Compound & Theory & Remark & Film material's bulk static relative permittivity normal to the interface & Bulk high-frequency dielectric constant of the film material along the film normal \\
\hline
orthorhombic LaLuO3(111) on hexagonal Ru(10-11) & r2SCAN+rVV10 & this method missed its lab check & 28.1 & 4.44 \\
tetragonal MgF2(101) on cubic Ir(111) & r2SCAN+rVV10 & this method missed its lab check & 4.72 & 1.98 \\
trigonal Si3N4(10-10) on cubic NiSi2(110), which rearranged & r2SCAN+rVV10 & this method missed its lab check & 7.84 & 4.07 \\
Pnma CaZrO3(010) on Fm-3m Pt(100) & r2SCAN+rVV10 & this method missed its lab check & 49.4 & 4.23 \\
orthorhombic YAlO3(110) on hexagonal Ti(0001), which rearranged & r2SCAN+rVV10 & this method missed its lab check & 16.0 & 3.86 \\
trigonal La2O3(0001) on hexagonal WN(10-10) & r2SCAN+rVV10 & this method missed its lab check & 24.9 & 4.42 \\
hexagonal BeO(10-10) on tetragonal TiAl(001) & r2SCAN+rVV10 & this method missed its lab check & 6.71 & 2.95 \\
tetragonal LaOF(001) on hexagonal Ti(10-10) & r2SCAN+rVV10 & this method missed its lab check & 10.7 & 3.15 \\
hexagonal BeO(10-10) on tetragonal IrO2(101) & r2SCAN+rVV10 & this method missed its lab check & 6.71 & 2.95 \\
orthorhombic SrHfO3(010) on orthorhombic SrRuO3(010) & r2SCAN+rVV10 & this method missed its lab check & 29.0 & 4.09 \\
tetragonal BiOCl(001) on hexagonal Ti(10-11) & r2SCAN+rVV10 & this method missed its lab check & 11.8 & 4.77 \\
hexagonal BN(0001) on cubic CoSi2(111) & r2SCAN+rVV10 & this method missed its lab check & 3.34 & 2.77 \\
orthorhombic SrZrO3(010) on hexagonal WC(10-10) & r2SCAN+rVV10 & this method missed its lab check & 36.0 & 4.25 \\
SiO2(110) [I-42d] on hexagonal Ru(10-11) & r2SCAN+rVV10 & this method missed its lab check & 3.75 & 2.20 \\
trigonal GeO2(10-10) on ML MoSe2 & r2SCAN+rVV10 & this method missed its lab check & 6.02 & 2.99 \\
cubic CaF2(110) on cubic Nb(110) & r2SCAN+rVV10 & this method missed its lab check & 7.05 & 2.20 \\
SiO2(001) [I-42d] (distorted by relaxation) on cubic Ta(100) & r2SCAN+rVV10 & this method missed its lab check & 4.02 & 2.21 \\
cubic ZrO2(111) (distorted by relaxation) on cubic TaC(100) & r2SCAN+rVV10 & this method missed its lab check & 37.8 & 5.33 \\
cubic BN(110) on W(110) [Im-3m] & r2SCAN+rVV10 & this method missed its lab check & 6.94 & 4.47 \\
cubic SrF2(111) on ML WS2 & r2SCAN+rVV10 & this method missed its lab check & 6.49 & 2.18 \\
P63mc AlN(11-20) on Fm-3m Ni(110) & r2SCAN+rVV10 & this method missed its lab check & 7.74 & 4.19 \\
monoclinic Ta2O5(100) on hexagonal WN(0001) & r2SCAN+rVV10 & this method missed its lab check & 28.0 & 5.12 \\
P63mc AlN(11-20) on Fm-3m Al(111) & r2SCAN+rVV10 & this method missed its lab check & 7.74 & 4.19 \\
cubic ZrO2(111) (distorted by relaxation) on cubic Pd(111) & r2SCAN+rVV10 & this method missed its lab check & 37.8 & 5.33 \\